| compound | theory | remark | log10 of the forward rate constant in s⁻¹ at 200 °C | log10 of the forward rate constant in s⁻¹ at 300 °C | log10 of the forward rate constant in s⁻¹ at 400 °C | log₁₀(k_−1/s⁻¹), reverse step, per site with θ = 1 for each reacting adsorbate, T = 300 °C | log10 of the reaction probability per incident gas molecule at 300 °C |
|---|---|---|---|---|---|---|---|
| cleavage of hydrogen from surface-bound C2H4, with CH2CH and H both staying adsorbed, on θ-CuAl2(001) terminated by aluminum | harmonic transition-state theory on r²SCAN+rVV10//rev-vdW-DF2 | the same calculation in rev-vdW-DF2 missed its lab check on barriers | -2.1 | 0.5 | 2.4 | 1.6 | -3.9 |